When a Cl atom (in BCl2; bonded to B; one of 2 alike) of reacted BCl3 (split into BCl2 (on O) and Cl (on Zn)) on fluorinated wurtzite ZnO(10-10), with 11.9 F per nm² (coverage 0.75 per nm²) is calculated with r²SCAN+rVV10 (remark: the surface is metastable, as it has a lower form; other products may be lower), the bond length Cl-B is 1.75 Å and the height above the adsorbate-free surface's top heavy atom is 0.7 Å.